Simulation summary

Crystal  Space group  Functional  Unit-cell parameter a [Å]  b-axis length [Å]  Cell length c [Å]  ρ$_{calc}$ [g cm⁻³]  Average nearest-neighbor distance [Å]  Closest atom–atom distance [Å]
HfTi2Se  Cmcm  DFT (r2SCAN)  3.524  9.823  8.034  8.434  2.635  2.593